DFT results

| formula | space group | method | remark | top zone-centre optical mode [cm-1] |
|---|---|---|---|---|
| RuCuAl4 | I422 | PET-OMAD-S (machine-learned potential) | without LO-TO splitting | 364 |
| Sn2CGe | #160 | DFT-LDA | without LO-TO splitting | 542 |
| AgBiPCl | #160 | PBEsol+D3 | without LO-TO splitting | 295 |
| Fe3PtNi2 | C2/m | MACE-MPA-0 (machine-learned potential) | without LO-TO splitting | 235 |
| Sc2InAlN4 | #12 | PET-MAD-S 1.6 (machine-learned potential) | without LO-TO splitting | 689 |
| MgZn2S2Se | P3m1 | PET-OMAD-S+D3(BJ) (machine-learned potential) | without LO-TO splitting | 371 |
| CdSnSbBi | #160 | PET-MAD-S 1.6 (machine-learned potential) | without LO-TO splitting | 184 |
| ordered W0.75Mo0.25Si2 | #65 | PET-OMAD-S (machine-learned potential) | without LO-TO splitting | 423 |